Simulation summary

| formula | system | theory | remark | result |
|---|---|---|---|---|
| 3C-SiC | Mn incorporated on the Si sublattice (Mn(Si)), total spin moment of 3 μB in the 0 charge state and 4 μB in the -1 charge state | r²SCAN + one-dimensional multiphonon theory with HSE06 coupling | such values missed their lab check badly, and real capture can be far faster | direct multiphonon electron capture cross-section at 300 K, charge state 0 1.5e-15 cm² |
| reaction Zr(MeCp)2* → Zr(cyclo[C(CH2)CHCHCHCH])(MeCp)* + H* on Si-terminated ZrSi2(021) (axes c < a < b) | - | r²SCAN+rVV10//rev-vdW-DF2 | the same calculation in rev-vdW-DF2 missed its lab check | energy barrier for the surface reaction from the adsorbed initial state 1.31 eV |
| the reaction O3* → O2* + O* on Ru(0001) precovered with 2.9 PF3 per nm² | 1.02 nm² cell | harmonic transition-state theory on optB88-vdW//rev-vdW-DF2 | the same calculation in rev-vdW-DF2 missed its lab check on clean surfaces' barriers; an adsorbed state may be short-lived; only a state on top of the layer, and a chemisorbed one may have been missed; it may split as it lands; no saddle was found on the path | log10 of the forward rate constant in s⁻¹ at 200 °C 12.6; log10 of the forward rate constant in s⁻¹ at 300 °C 12.8; log10 of the forward rate constant in s⁻¹ at 400 °C 13.0 |
| orthorhombic Sb₂S₃ | H interstitial defect (Hᵢ) | r²SCAN+rVV10 | - | Bader charge on H for defect charge state q = +1 0.05 e; Bader charge on H for defect charge state q = -1 -0.35 e |